Computed values

A Ge dopant on a Zn site in MgZn7Se8 [#216] (ordered alloy, Wyckoff position 4b, coordinated by 4 Se at an average distance of 2.47 Å) was studied in DD-RSH-CAM, where its ZPL position for electron capture by a center of charge +2 equals 1.67 eV, its lattice relaxation energy for electron capture by the +2 charge state equals 0.64 eV, its average phonon energy for electron capture in charge state +2 equals 24 meV, its Huang–Rhys factor S (lower bound, electron capture, q = +2) equals 26.5, its classical ΔEb for nonradiative electron capture at charge +2 equals 0.41 eV and its photoluminescence peak energy for radiative recombination of a conduction-band electron with the defect in charge state +2 equals 1.03 eV.

Within r²SCAN with half a core hole, the mean spectrum of 8 random O atoms in amorphous mixed oxide of indium, gallium and zinc in the atomic proportions 1:4:1 (melt-quench model no. 2, without defects, 1 eV smearing, energy calibration from the experimental ZnO peak position) (remark: not checked against measurements; a learned potential made the glass) is found to have an absolute height of the 1st of 2 peaks in the oxygen K-edge absorption spectrum of 1.12 Mb and an O K-edge absorption cross section at the 2nd of 2 peaks of 0.88 Mb.

AlI2 adsorbed on Al/Co-terminated CoAl(110) precovered with 6.6 Cl per nm² (0.91 nm² cell) was studied in r²SCAN+rVV10//rev-vdW-DF2 (remark: the same calculation in rev-vdW-DF2 missed its lab check on clean surfaces; an adsorbed state may be short-lived; a bond is so stretched that an adsorbate may be little more than its pieces; the slab's lower magnetic state isn't used), where its ΔE_ads relative to the clean surface (positive = weaker adsorption) equals 1.43 eV.

the reaction Co(iPr-amd)2(g) + 2/3 Si3H8(g) → CoSi2(s) + 4 CH3CCH(g) + 2 CH3CN(g) + 26/3 H2(g) + N2(g) (iPr-amd: N,N'-diisopropylacetamidinate) was studied in rev-vdW-DF2 (remark: this method missed its lab check, putting depositions too far uphill), where its electronic energy of reaction equals 10.67 eV, its reaction Gibbs energy at 200 °C with all gaseous species at partial pressures of 1 bar equals -0.90 eV, its reaction Gibbs energy at 300 °C with all gaseous species at partial pressures of 1 bar equals -2.89 eV and its reaction Gibbs energy at 400 °C with all gaseous species at partial pressures of 1 bar equals -4.89 eV.

The etch step (*O)SiF3 + CH2F2(g) → *OCH2F + SiF4(g) (CH2F2 breaking the last Si-O back bond; once the site has reacted with 1 HF) on hydroxylated α-quartz SiO2(0001) (9.7 geminal silanols/nm²) (1.44 nm² supercell) was studied in rev-vdW-DF2//r²SCAN+rVV10 (remark: not checked against measurements), where its E(separated products) − E(separated reactants) equals 0.03 eV.

The recoil ejection of H from the surface of HF/Si(100) at a coverage of 3.4 HF per nm² (starting from the clean p(2×2) buckled-dimer surface) (outward normal impulse on the hydrogen atom, bound to 1 surface silicon atom and recessed 0.08 Å from the highest atom, 1.18 nm² simulation cell at 0 K) was studied in HSE06 on r²SCAN geometries (remark: the same calculation in r2SCAN missed its lab check on differences between elements' cohesive energies), where its energy required to fully detach neutral H without re-optimisation of any atomic positions equals 3.48 eV.

(0001)-oriented wurtzite Ga0.67Sc0.33N between short-circuited hafnium-terminated HfN(111) electrodes (single-domain film of 8 cation layers, zigzag-chain ordering of the minority cation, NaCl-type HfN coherently strained to the film) was studied in r²SCAN+rVV10 (remark: not checked against measurements; an interface reacted), where its out-of-plane polarization at the film center normalized to the bulk value equals 101 %.

Within HSE06 hybrid DFT, interstitial H next to interstitial O in bixbyite In2O3 [Ia-3] (net spin 1 μB at charge 0 and 0 μB at charge -1) (remark: one charge is never the lowest (negative U); such values missed their lab check) is found to have a Franck–Condon relaxation energy in charge state 0 after a vertical transition from charge state -1 of 1.09 eV, a Huang–Rhys S of the final charge state 0 after a vertical transition at the geometry of charge state -1 of 42, an effective phonon energy at charge 0, 0/-1 configuration coordinate of 23 meV, a Franck–Condon relaxation energy in charge state -1 after a vertical transition from charge state 0 of 1.33 eV, a Huang–Rhys S of the final charge state -1 after a vertical transition at the geometry of charge state 0 of 46 and an effective phonon energy at charge -1, 0/-1 configuration coordinate of 26 meV.

One He atom in glassy Na2Si2O5 (lowest-energy interstitial site of one cell, centre 2.87 Å from the nearest pristine host atom, shortest contact with the host He···Na 2.87 Å) was studied in r²SCAN+rVV10 (remark: not checked against measurements; a learned potential made the glass), where its E(host + dissolved gas) − E(host) − E(free gas) equals -0.03 eV and its ΔZPE of dissolution equals 0.02 eV.

Within DFT (PBEsol), Pd at the Σ5 (310)[001] symmetric tilt grain boundary in fcc Ir (one solute atom per 0.94 nm²) (remark: only its sign in r2SCAN was checked against measurements) is found to have a Rice-Wang change in cleavage work per impurity atom (negative when embrittling), impurity left in place on cleavage of -0.24 eV.

Within r²SCAN+rVV10, free-standing rs-AlN(100) (bulk space group Fm-3m, thickness of 8 cation layers) ((2×2) surface cell of 32 Å², 2 H2O adsorbed per side) (remark: not checked against measurements; it may have no barrier to the lower form; only metastable) is found to have an energy with respect to bulk wurtzite (P63mc) and gas-phase H2O at 0 K of 219.8 meV per cation and an E_rel with respect to the lowest minimum located for this film of 15 meV per cation.

A Li–S defect pair (Li_Ga–S_O) in β-gallium oxide (charge +2, at a 6-fold site of Ga and a 4-fold site of O, C1 but nearly Cs symmetry, local vibrational mode: the 2nd highest of 2, an asymmetric O-S-O stretch) was studied in HSE06 at r²SCAN's lattice (remark: its lab check passed, but had no case like this), where its harmonic wavenumber ν̃ equals 913 cm^-1.

Within HSE06 hybrid DFT, an Ir dopant on an Al site in zincblende aluminum phosphide [#216] is found to have a max. stable charge state q of 2 e and a minimum stable charge state of -1 e.

cyclo[CH(O)CHCHCHCHCH]* → C6H6* + O* on Rh(100) was studied in optB88-vdW//rev-vdW-DF2 (remark: the same calculation in rev-vdW-DF2 missed its lab check), where its activation energy from the adsorbed reactant equals 0.34 eV.

A Ga atom (bonded to 4 O; 2.63 Å from the defect) at an O vacancy (charge 0; the missing O was bonded to 1 Ga and 3 Zn; nearest metals Zn at 1.5 Å, Zn at 1.6 Å, Zn at 1.6 Å, Ga at 2.6 Å and Zn at 3.2 Å) in amorphous Ga-Zn oxide (Ga:Zn = 1:5) was studied in r2SCAN meta-GGA (remark: not checked against measurements; a learned potential made the glass; with the core hole its sign may differ), where its initial-state Ga 1s core-level shift (CLS) from the mean Ga binding energy in the defect-free film equals -0.23 eV and its defect-induced initial-state shift in the Ga 1s binding energy of the same atom equals -0.12 eV.

An O atom (bonded to 2 In and 3 Zn; 3.92 Å from the defect) at interstitial H (charge +1; as a hydroxyl; nearest metals Zn at 2.3 Å, Zn at 2.4 Å, In at 2.5 Å, In at 2.7 Å and Zn at 2.9 Å) in amorphous InZnO_x (In/Zn = 1/5) was studied in r2SCAN meta-GGA (remark: not checked against measurements; a learned potential made the glass; without the cell's charged background, about 0.2 eV higher per unit of positive charge; with the core hole its sign may differ), where its initial-state O 1s core-level shift (CLS) from the mean O binding energy in the defect-free film equals 0.31 eV and its defect-induced initial-state shift in the O 1s binding energy of the same atom equals 0.00 eV.